Simulation summary

Formula; Symmetry; Functional; Result
C8H6F8N4O8; P21/c; r2SCAN+rVV10; "average C Bader charge 1.29 e; average H Bader charge 0.27 e; average O Bader charge -0.82 e; average N Bader charge -0.03 e; average F Bader charge -0.66 e"
Ti2Rh2Zn; Immm; DFT (r2SCAN); "average Ti Bader charge 1.40 e; average Rh Bader charge -1.42 e; average Zn Bader charge 0.04 e"
CaSnVF6; P-31c; r2SCAN+U; "average Ca Bader charge 1.68 e; average Sn Bader charge 1.69 e; average V Bader charge 1.61 e; average F Bader charge -0.83 e"
BaCo4Sb2O12; I4/m; r2SCAN+U; "average Ba Bader charge 1.69 e; average Co Bader charge 1.54 e; average Sb Bader charge 3.04 e; average O Bader charge -1.16 e"